{"formula": "bare (111)-oriented platinum surface", "case": "surface Pt atom (bonded to 9 Pt, and to Mo of the adsorbate; 0.1 Å above the adsorbate-free surface's top heavy atom; one of 2 alike) beside the adsorbed product of the step MoO2Cl2 → MoOCl2* + O*, surface concentration Γ = 0.94 nm⁻²", "xc": "r2SCAN ΔSCF on r2SCAN+rVV10 geometries", "remark": "its lab check passed, but had no case like this; the program warned about the relaxation's electronic state; the product may have lower forms", "Pt 4f7/2 binding energy (referenced to the Fermi level, calibrated to one measured line) [eV]": 71.33, "Pt 4f7/2 binding energy shift relative to the substrate peak [eV]": 0.27, "Pt 4f7/2 CLS in the initial-state approximation, relative to the substrate peak [eV]": -0.01, "final-state contribution to the Pt 4f7/2 core-level shift relative to the substrate peak [eV]": 0.28}